| compound | symmetry | system | functional | remark | maximum zone-center phonon frequency (no LO-TO splitting) [cm⁻¹] |
|---|---|---|---|---|---|
| tetragonal Pd2PtMg | P4/mmm | +1% (001) biaxial strain | vdW-DF-cx | without LO-TO splitting | 281 |
| hexagonal AlMoB4 | P6/mmm | -2.4% uniaxial deformation along [1-100], cell otherwise fixed | PET-OMat-S (machine-learned potential) | without LO-TO splitting | 1009 |
| rhombohedral AlInPSb | R3m | at the lattice parameters of InAlAsSb | r²SCAN | without LO-TO splitting | 337 |
| rhombohedral BiCsS2 | R-3m | - | PET-OMat-S (machine-learned potential) | without LO-TO splitting | 240 |